PBEsol on HSE06 geometries run on alpha-Al₂O₃ (R3̄c), complex formed by an Al vacancy and a Cl dopant on an O site, charge -1, spin 1/2, about C1 symmetry, nucleus: Cl with 3 Al at 2.18 to 2.37 Å, part of the defect, 2.63 Å from the atom with the most spin (remark: the isotropic part lacks core polarization; in a test radical the isotropic part was over 25% off the all-electron value) finished: Fermi contact term for ³⁵Cl = 59.8 MHz, ³⁵Cl dipolar hyperfine constant T (A∥ = a_iso + 2T) = 18.1 MHz
DD-PBE0 on HSE06 geometries run on 4H-SiC (P6₃mc), complex formed by H at an interstitial site and a Cl dopant on a C site, 4H polytype, charge -1, spin 1/2, on the hexagonal site of C, about C1 symmetry, nucleus: Cl with 3 Si at 2.15 to 2.47 Å, part of the defect, 2.47 Å from the atom with the most spin (remark: the isotropic part lacks core polarization) finished: Fermi contact term for ³⁵Cl = 17.3 MHz, ³⁵Cl dipolar hyperfine constant T (A∥ = a_iso + 2T) = 2.70 MHz
PBEsol on HSE06 geometries run on diamond (C), substitutional Cl, charge 0, spin 3/2, about C2v symmetry, nucleus: Cl with 4 C at 1.72 to 2.05 Å, part of the defect, 2.05 Å from the atom with the most spin (remark: the ground state is unsure; the isotropic part lacks core polarization; in a test radical the isotropic part was over 25% off the all-electron value) finished: Fermi contact term for ³⁵Cl = 342 MHz, ³⁵Cl dipolar hyperfine constant T (A∥ = a_iso + 2T) = -13.9 MHz
HSE06 run on m-ZrO₂, complex formed by an O vacancy and a Cl dopant on an O site, charge -2, spin 1/2, on the O site with 4 Zr at a mean 2.21 Å and the O site with 3 Zr at a mean 2.09 Å, about C1 symmetry, nucleus: Cl with 3 Zr at 2.41 to 2.59 Å and 3 O at 2.67 to 2.73 Å, part of the defect, 4.38 Å from the atom with the most spin (remark: the isotropic part lacks core polarization; in a test radical the isotropic part was over 25% off the all-electron value) finished: Fermi contact term for ³⁵Cl = 0.45 MHz, ³⁵Cl dipolar hyperfine constant T (A∥ = a_iso + 2T) = 0.29 MHz